At the r2SCAN+rVV10 level, Rb$_{2}$HfI$_{5}$Br (space group No. 107) shows an electron DOS effective mass of 3.0 mₑ, a CB effective density of states at 300 K of 1.3e+20 cm⁻³, an energy of the next conduction band above the lowest one of 0.06 eV, a m$_{h}$* of 1.0 mₑ, a density-of-states mass m$_{d}$* for holes of 2.6 mₑ and an effective density of states at the valence band edge at 300 K of 1.1e+20 cm⁻³. According to r2SCAN+rVV10, C$_{14}$H$_{8}$Cu$_{2}$N$_{6}$O (space group No. 15) has an electron DOS effective mass of 2.9 mₑ, a CB effective density of states at 300 K of 1.3e+20 cm⁻³, an energy of the next conduction band above the lowest one of 0.28 eV, a m$_{h}$* of 4.0 mₑ, a density-of-states mass m$_{d}$* for holes of 8.8 mₑ and an effective density of states at the valence band edge at 300 K of 6.5e+20 cm⁻³. According to r²SCAN, Eu$_{3}$Zn$_{2}$Sb$_{3}$O$_{14}$ (space group No. 166) has an electron DOS effective mass of 5.7 mₑ, a CB effective density of states at 300 K of 3.4e+20 cm⁻³, a spacing of the two lowest conduction bands in the spin channel of the CBM of 0.02 eV, an exchange splitting between the conduction band minima of the two spin channels of 2.33 eV, a m$_{h}$* of 3.8 mₑ and a density-of-states mass m$_{d}$* for holes of 3.6 mₑ. According to r2SCAN+rVV10, KMgAuTe$_{2}$ (space group No. 67) has an electron DOS effective mass of 0.71 mₑ, a CB effective density of states at 300 K of 1.5e+19 cm⁻³, an energy of the next conduction band above the lowest one of 0.21 eV, a m$_{h}$* of 1.2 mₑ, a density-of-states mass m$_{d}$* for holes of 2.1 mₑ and an effective density of states at the valence band edge at 300 K of 7.5e+19 cm⁻³. At the r2SCAN+rVV10 level, K$_{2}$U$_{3}$SnS$_{8}$ (space group No. 160) shows an electron DOS effective mass of 5.5 mₑ, a CB effective density of states at 300 K of 3.2e+20 cm⁻³, a spacing of the two lowest conduction bands in the spin channel of the CBM of 0.03 eV, an exchange splitting between the conduction band minima of the two spin channels of 0.71 eV, a m$_{h}$* of 8.5 mₑ and a density-of-states mass m$_{d}$* for holes of 7.0 mₑ. At the r2SCAN+rVV10 level, CsRbAgBi (space group No. 40) shows an electron DOS effective mass of 0.21 mₑ, a CB effective density of states at 300 K of 2.5e+18 cm⁻³, an energy of the next conduction band above the lowest one of 0.27 eV, a m$_{h}$* of 3.1 mₑ, a density-of-states mass m$_{d}$* for holes of 7.8 mₑ and an effective density of states at the valence band edge at 300 K of 5.5e+20 cm⁻³. According to r²SCAN, RbHSeO$_{4}$ (space group No. 1) has an electron DOS effective mass of 0.64 mₑ, a CB effective density of states at 300 K of 1.3e+19 cm⁻³, an energy of the next conduction band above the lowest one of 0.89 eV, a density-of-states mass m$_{d}$* for holes of 19 mₑ, an effective density of states at the valence band edge at 300 K of 2e+21 cm⁻³ and a ΔE(VB1–VB2) of 0.02 eV. According to r2SCAN+U, CuZnNiF$_{6}$ (space group No. 102) has an electron DOS effective mass of 6.4 mₑ, a CB effective density of states at 300 K of 4e+20 cm⁻³, a spacing of the two lowest conduction bands in the spin channel of the CBM of 0.00 eV, an exchange splitting between the conduction band minima of the two spin channels of 2.56 eV, a density-of-states mass m$_{d}$* for holes of 25 mₑ and an effective density of states at the valence band edge at 300 K of 3.1e+21 cm⁻³. At the r2SCAN+rVV10 level, FrTaBr$_{6}$ (space group No. 15) shows an electron DOS effective mass of 3.4 mₑ, a CB effective density of states at 300 K of 1.6e+20 cm⁻³, an energy of the next conduction band above the lowest one of 0.00 eV, a m$_{h}$* of 4.8 mₑ, a density-of-states mass m$_{d}$* for holes of 10 mₑ and an effective density of states at the valence band edge at 300 K of 8e+20 cm⁻³. According to r²SCAN, LiCe(BH4)3Cl (space group I-43m) has an electron DOS effective mass of 29 mₑ, a CB effective density of states at 300 K of 3.9e+21 cm⁻³, a spacing of the two lowest conduction bands in the spin channel of the CBM of 0.00 eV, an exchange splitting between the conduction band minima of the two spin channels of 0.86 eV, a density-of-states mass m$_{d}$* for holes of 29 mₑ and an effective density of states at the valence band edge at 300 K of 4e+21 cm⁻³. According to r2SCAN+U, Nd$_{4}$V$_{5}$Si$_{4}$O$_{22}$ (space group No. 2) has an electron DOS effective mass of 2.2 mₑ, a CB effective density of states at 300 K of 8.2e+19 cm⁻³, a spacing of the two lowest conduction bands in the spin channel of the CBM of 0.24 eV, an exchange splitting between the conduction band minima of the two spin channels of 0.75 eV, a m$_{h}$* of 2.5 mₑ and a density-of-states mass m$_{d}$* for holes of 3.8 mₑ. According to r2SCAN+rVV10, RbPaBr$_{5}$ (space group No. 15) has an electron DOS effective mass of 12 mₑ, a CB effective density of states at 300 K of 1e+21 cm⁻³, a spacing of the two lowest conduction bands in the spin channel of the CBM of 0.10 eV, a density-of-states mass m$_{d}$* for holes of 27 mₑ, an effective density of states at the valence band edge at 300 K of 3.4e+21 cm⁻³ and a valence-band separation E$_{v1}$ − E$_{v2}$ within the VBM spin channel of 2.02 eV. According to r2SCAN+U, VF3 (space group P21/c) has an electron DOS effective mass of 7.7 mₑ, a CB effective density of states at 300 K of 5.4e+20 cm⁻³, a spacing of the two lowest conduction bands in the spin channel of the CBM of 0.00 eV, an exchange splitting between the conduction band minima of the two spin channels of 1.16 eV, a m$_{h}$* of 7.2 mₑ and a density-of-states mass m$_{d}$* for holes of 5.2 mₑ. According to r2SCAN+rVV10, CaZrSe$_{3}$ (space group No. 62) has an electron DOS effective mass of 0.68 mₑ, a CB effective density of states at 300 K of 1.4e+19 cm⁻³, an energy of the next conduction band above the lowest one of 0.07 eV, a m$_{h}$* of 0.66 mₑ, a density-of-states mass m$_{d}$* for holes of 0.75 mₑ and an effective density of states at the valence band edge at 300 K of 1.6e+19 cm⁻³. According to r2SCAN+U, Ba$_{2}$Ni(BO$_{3}$)$_{2}$ (space group No. 12) has an electron DOS effective mass of 5.6 mₑ, a CB effective density of states at 300 K of 3.3e+20 cm⁻³, a spacing of the two lowest conduction bands in the spin channel of the CBM of 0.20 eV, a m$_{h}$* of 2.1 mₑ, a density-of-states mass m$_{d}$* for holes of 2.4 mₑ and an effective density of states at the valence band edge at 300 K of 9.5e+19 cm⁻³. According to r2SCAN+rVV10, NH$_{4}$PH$_{2}$Se$_{2}$ (space group No. 67) has an electron DOS effective mass of 1.4 mₑ, a CB effective density of states at 300 K of 4e+19 cm⁻³, an energy of the next conduction band above the lowest one of 0.77 eV, a m$_{h}$* of 0.57 mₑ, a density-of-states mass m$_{d}$* for holes of 1.2 mₑ and an effective density of states at the valence band edge at 300 K of 3.3e+19 cm⁻³. According to r²SCAN, InAlS3 (space group P61) has an electron DOS effective mass of 1.2 mₑ, a CB effective density of states at 300 K of 3.4e+19 cm⁻³, an energy of the next conduction band above the lowest one of 0.14 eV, a m$_{h}$* of 3.7 mₑ, a density-of-states mass m$_{d}$* for holes of 9.9 mₑ and an effective density of states at the valence band edge at 300 K of 7.9e+20 cm⁻³. According to r2SCAN+rVV10, C$_{17}$H$_{14}$Cl$_{2}$O$_{3}$ (space group No. 2) has an electron DOS effective mass of 7.2 mₑ, a CB effective density of states at 300 K of 4.8e+20 cm⁻³, an energy of the next conduction band above the lowest one of 0.02 eV, a density-of-states mass m$_{d}$* for holes of 15 mₑ, an effective density of states at the valence band edge at 300 K of 1.4e+21 cm⁻³ and a ΔE(VB1–VB2) of 0.01 eV. According to r²SCAN, Bi(SeO$_{3}$)Cl (space group No. 62) has an electron DOS effective mass of 2.1 mₑ, a CB effective density of states at 300 K of 7.4e+19 cm⁻³, an energy of the next conduction band above the lowest one of 0.00 eV, a m$_{h}$* of 5.0 mₑ, a density-of-states mass m$_{d}$* for holes of 10 mₑ and an effective density of states at the valence band edge at 300 K of 8.1e+20 cm⁻³. At the r²SCAN level, TlYIn$_{2}$O$_{6}$ (space group No. 146) shows an electron DOS effective mass of 0.26 mₑ, a CB effective density of states at 300 K of 3.3e+18 cm⁻³, an energy of the next conduction band above the lowest one of 3.49 eV, a m$_{h}$* of 3.3 mₑ, a density-of-states mass m$_{d}$* for holes of 7.4 mₑ and an effective density of states at the valence band edge at 300 K of 5e+20 cm⁻³. At the r2SCAN+rVV10 level, C$_{18}$H$_{17}$BrN$_{2}$O$_{2}$ (space group No. 4) shows an electron DOS effective mass of 5.0 mₑ, a CB effective density of states at 300 K of 2.8e+20 cm⁻³, an energy of the next conduction band above the lowest one of 0.00 eV, a m$_{h}$* of 9.7 mₑ, a density-of-states mass m$_{d}$* for holes of 6.2 mₑ and an effective density of states at the valence band edge at 300 K of 3.9e+20 cm⁻³. According to r2SCAN+rVV10, C$_{16}$H$_{18}$ClNO (space group No. 2) has an electron DOS effective mass of 10 mₑ, a CB effective density of states at 300 K of 8.4e+20 cm⁻³, an energy of the next conduction band above the lowest one of 0.19 eV, a m$_{h}$* of 16 mₑ, a density-of-states mass m$_{d}$* for holes of 12 mₑ and an effective density of states at the valence band edge at 300 K of 1e+21 cm⁻³. According to r²SCAN, Ca$_{3}$CePu$_{2}$N$_{6}$ (space group No. 12) has an electron DOS effective mass of 7.9 mₑ, a CB effective density of states at 300 K of 5.6e+20 cm⁻³, a spacing of the two lowest conduction bands in the spin channel of the CBM of 0.00 eV, an exchange splitting between the conduction band minima of the two spin channels of 0.33 eV, a m$_{h}$* of 1.4 mₑ and a density-of-states mass m$_{d}$* for holes of 2.6 mₑ. At the r²SCAN level, Li$_{2}$SrHgF$_{8}$ (space group No. 2) shows an electron DOS effective mass of 18 mₑ, a CB effective density of states at 300 K of 2e+21 cm⁻³, an energy of the next conduction band above the lowest one of 4.90 eV, a m$_{h}$* of 7.8 mₑ, a density-of-states mass m$_{d}$* for holes of 15 mₑ and an effective density of states at the valence band edge at 300 K of 1.5e+21 cm⁻³.